First-principles data

crystal, space group, method, enthalpy of formation [eV atom⁻¹]
antiperovskite Co3SnC, Pm-3m, OFR2, 0.02
RaGe7N10, Pc, r²SCAN, -0.29
Ti5Al2Sn, Fmmm, r²SCAN, -0.37
CuCdAlS3, Cm, HSE, -0.89